First-principles data

At the rev-vdW-DF2//PBE0-D3(BJ) level, the gas-phase reaction SiHF3 → SiF3 + H (remark: not checked against measurements) shows a 298 K enthalpy of reaction of 402.6 kJ/mol.

According to DFT (PBEsol), randomly placed Si atoms on Al sites in Al [Fm-3m] (5.8 per 100 lattice sites) has a density of 2.80 g cm⁻³ and a volumetric strain with respect to the ideal crystal with an equal number of sites (error bar of at least 0.5 percentage points) of -1.0 %.